Computed values

compound, space group, method, result
Y₆AsP₂Se₃, C2/m, DFT (r2SCAN), elastic constant (C11) 183 GPa; elastic constant (C12) 29.5 GPa; elastic constant (C13) 34.2 GPa; elastic constant (C22) 156 GPa; elastic constant (C23) 69.0 GPa; elastic constant (C33) 147 GPa
CuSO4, P21/m, r2SCAN+rVV10, elastic constant (C11) 88.8 GPa; elastic constant (C12) 24.5 GPa; elastic constant (C13) 7.9 GPa; elastic constant (C22) 58.8 GPa; elastic constant (C23) 11.8 GPa; elastic constant (C33) 37.3 GPa
Hf₂ScMgN₄, Imma, DFT (r2SCAN), elastic constant (C44) 185 GPa; elastic constant (C55) 180 GPa; elastic constant (C66) 156 GPa
VNbC, P3m1, DFT (r2SCAN), elastic constant (C11) 429 GPa; elastic constant (C12) 147 GPa; elastic constant (C13) 120 GPa; elastic constant (C33) 420 GPa; elastic constant (C44) 46.3 GPa; elastic constant (C14) -45.2 GPa
NbSi, Cmcm, DFT (r2SCAN), elastic constant (C11) 289 GPa; elastic constant (C12) 107 GPa; elastic constant (C13) 152 GPa; elastic constant (C22) 417 GPa; elastic constant (C23) 133 GPa; elastic constant (C33) 287 GPa
Nb₂OF₈, P2/c, r2SCAN+rVV10, elastic constant (C46) 0.1 GPa
C₉H₁₀BrNO₄S, P1̄, r2SCAN+rVV10, elastic constant (C45) -2.2 GPa; elastic constant (C46) 4.0 GPa; elastic constant (C56) -1.2 GPa
Ga₂Ca₃Si₂, Immm, DFT (r2SCAN), elastic constant (C44) 30.4 GPa; elastic constant (C55) 44.0 GPa; elastic constant (C66) 41.6 GPa
Y₂C₂Te, C2/c, DFT (r2SCAN), elastic constant (C44) 35.7 GPa; elastic constant (C55) 49.3 GPa; elastic constant (C66) 53.6 GPa; elastic constant (C15) -0.3 GPa; elastic constant (C25) -21.4 GPa; elastic constant (C35) 14.7 GPa
ZnHf₂Si, P2₁/m, DFT (r2SCAN), elastic constant (C11) 291 GPa; elastic constant (C12) 73.1 GPa; elastic constant (C13) 85.1 GPa; elastic constant (C22) 249 GPa; elastic constant (C23) 111 GPa; elastic constant (C33) 215 GPa
AlGaNiO₄, Imma, r2SCAN+U, elastic constant (C44) 137 GPa; elastic constant (C55) 127 GPa; elastic constant (C66) 73.0 GPa
MnSb₃P₆O₂₄, P1, r2SCAN+U, elastic constant (C24) -9.8 GPa; elastic constant (C25) -7.0 GPa; elastic constant (C26) -7.2 GPa; elastic constant (C34) 4.3 GPa; elastic constant (C35) -1.9 GPa; elastic constant (C36) -0.2 GPa
RhTi₄Zr, C2/m, DFT (r2SCAN), elastic constant (C46) 4.2 GPa
Fe₉Ca₄O₁₇, P1, r2SCAN+U, elastic constant (C11) 236 GPa; elastic constant (C12) 115 GPa; elastic constant (C13) 92.1 GPa; elastic constant (C22) 234 GPa; elastic constant (C23) 93.2 GPa; elastic constant (C33) 238 GPa
Ge₇Si₉, P1, DFT (r2SCAN), elastic constant (C45) 0.0 GPa; elastic constant (C46) 0.0 GPa; elastic constant (C56) 0.1 GPa
VBr3, P-1, r2SCAN+U+rVV10, elastic constant (C44) 6.2 GPa; elastic constant (C55) 6.1 GPa; elastic constant (C66) 20.1 GPa; elastic constant (C14) 0.4 GPa; elastic constant (C15) -1.4 GPa; elastic constant (C16) -1.6 GPa
SnHgCuAgSe₄, I4̄, r2SCAN+rVV10, elastic constant (C11) 67.9 GPa; elastic constant (C12) 51.3 GPa; elastic constant (C13) 51.6 GPa; elastic constant (C33) 74.3 GPa; elastic constant (C44) 19.9 GPa; elastic constant (C66) 24.7 GPa
Sr₂MnO₆H₆, P2₁/c, r2SCAN+U, elastic constant (C46) 1.5 GPa
TbHP4O12, P21/c, DFT (r2SCAN), elastic constant (C11) 106 GPa; elastic constant (C12) 12.0 GPa; elastic constant (C13) 26.2 GPa; elastic constant (C22) 72.1 GPa; elastic constant (C23) 15.5 GPa; elastic constant (C33) 65.6 GPa
MoTi₃, Immm, DFT (r2SCAN), elastic constant (C44) 51.4 GPa; elastic constant (C55) 57.8 GPa; elastic constant (C66) 48.0 GPa
ZnIrSr₆, C2/m, r2SCAN+rVV10, elastic constant (C44) 7.3 GPa; elastic constant (C55) 12.0 GPa; elastic constant (C66) 7.4 GPa; elastic constant (C15) -5.6 GPa; elastic constant (C25) 2.0 GPa; elastic constant (C35) -3.7 GPa
ZrIr5Al4, P4/mmm, DFT (r2SCAN), elastic constant (C11) 423 GPa; elastic constant (C12) 135 GPa; elastic constant (C13) 163 GPa; elastic constant (C33) 418 GPa; elastic constant (C44) 123 GPa; elastic constant (C66) 117 GPa
BiCu3O6, Cmmm, DFT (r2SCAN), elastic constant (C44) 36.5 GPa; elastic constant (C55) 54.4 GPa; elastic constant (C66) 81.1 GPa
NbCaGe, P4/nmm, DFT (r2SCAN), elastic constant (C11) 90.8 GPa; elastic constant (C12) 66.2 GPa; elastic constant (C13) 38.5 GPa; elastic constant (C33) 104 GPa; elastic constant (C44) 50.5 GPa; elastic constant (C66) 72.2 GPa